Calculated properties

Crystal	Symmetry	System	Theory	Remark	Result	lab value
ordered In₀.₁Ga₀.₁Al₀.₈As₀.₈Sb₀.₂	C2, no. 5	-	PET-OMAD-S (machine-learned potential)	-	Hill shear modulus 31.96 GPa; aggregate Young's modulus Y (VRH) 81.72 GPa; max. Γ phonon freq. (computed cell) 367.6 1/cm; mixing enthalpy with respect to Imm2 GaAl₄As₄Sb and Imm2 InAl₄As₄Sb 0.954 meV per atom; Poisson's ratio (Voigt–Reuss–Hill average) 0.279; Vickers hardness (empirical model) 4.826 GPa	-
Sc₂CuGa₂	P4/mbm, no. 127	neutral Sc-on-Ga antisite defect, supercell size: 30 atoms	DFT (r2SCAN)	-	density of states N(E) averaged over approximately EF ± 0.4 eV 0.573 states/eV per atom	-
B1 AlN	-	Ag incorporated on the Al sublattice, 1 of 27 replaced	hybrid DFT (HSE06)	-	computed largest gap near EF 3.679 eV; computed E_LUMO − E_HOMO 1.142 eV; total spin moment per cell 2 μB; maximum site-projected spin moment 0.706 μB	undoped AlN (P63mc): band gap = 6.1 eV
HfCoAs (010)	Pnma, no. 62	film thickness 9.4 Å	hybrid DFT (HSE06)	-	vacuum work function 4.27 eV	-
Mo3ReS4Se4	P3m1	I substituting for Se (site 3 of 4), 1 in 12	r2SCAN+D3(BJ)	-	unit-cell edge length a 3.243 angstrom; length of lattice vector c 25.35 angstrom; average distance from the impurity site to the 3 nearest atoms 2.799 angstrom; atomic volume change ΔΩ/Ω0 1.274 %	-
Ti₂Pt₉Ge	P4/mmm, no. 123	neutral Ti vacancy, 24 atoms per supercell, pure elements as reference	MACE-MPA-0 (machine-learned potential)	-	defect formation enthalpy ΔHf 3.77 eV	-
LaCrF₆	Fm3̄m, no. 225	neutral interstitial Cu atom, 32 atoms per supercell, pure elements as reference	DFT-LDA	doubtful: it includes the strain energy of another functional's geometry	defect formation enthalpy ΔHf 3.76 eV	-
InBiO₂ (101̄0)	R3̄m, no. 166	film thickness 8.7 Å	DFT (PBEsol)	-	surface energy 0.84 J/m^2	-